DFT results

PBEsol ΔSCF on r2SCAN+rVV10 geometries run on bare Si(100), with buckled dimers (p(2×2)), surface Si atom (bonded to 4 Si; 1.0 Å below the adsorbate-free surface's top heavy atom; one of 2 alike) beside intact adsorbed SOCl2, coverage 0.85 per nm² (remark: its lab check passed, but had no case like this; at best metastable, as a reacted form is lower; a bond of the surface opens) finished: Si 2p3/2 core-electron binding energy (CEBE) from the adsorbate-free substrate's vacuum level on a scale anchored to one measured line = 104.54 eV, Si 2p3/2 BE shift from the substrate signal = 0.20 eV